## tetragonal In5TiSc4 in P4/mmm, (110) slab, 4.4 Å film
DFT-PBEsol results
E_vac − EF: 3.74 eV